{"formula": "C6HfTa2W3", "sg": "No. 99", "xc": "HSE06 hybrid DFT", "remark": "doubtful: it includes the strain energy of another functional's geometry", "formation enthalpy [eV per atom]": -0.3}